| Crystal | Case | Functional | Total spin population on the N atoms [electrons] | Total spin population on the O atoms [electrons] | Total spin population on the Sn atoms [electrons] |
|---|---|---|---|---|---|
| tetragonal rutile SnO2 | defect pair of nitrogen replacing oxygen and nitrogen replacing oxygen (NO–NO), Q = 0, S = 1, pseudo-C2h symmetry | PBEsol on HSE06 geometries | 1.70 | 0.33 | -0.03 |